Q: What does PET-OMAD-S (machine-learned potential) give for Ga2AlAs3 in Imm2 (+3% uniaxial strain along [010])?
A: The E<sub>strain</sub> is 5.770 meV per atom and the stress along the uniaxial loading direction (positive for tension) is 2.682 GPa.

Q: What does PBEsol give for KLiO<sub>2</sub> (potassium lithium oxide) in P6<sub>3</sub>/mmc, no. 194?
A: The ΔH<sub>f</sub> is -0.95 eV/atom.

Q: What does rSCAN give for Ta<sub>3</sub>Ti<sub>2</sub>WN<sub>6</sub> (tantalum titanium tungsten nitride) in P3, no. 143 ((0001) biaxial strain, ε = -1.2%)?
A: The electronic DOS in a window of about ±0.4 eV centered on the Fermi energy is 0.140 states/eV per atom.

Task: estimate the AM05 result for CuAu-ordered InGaSb<sub>2</sub> (+5.4% shear deformation between [110] and [001]).
Answer: calculated electronic band gap 0.00 eV
When unstrained Ga0.5In0.5Sb (alloy, F-43m) is measured, the band gap is 0.34 eV.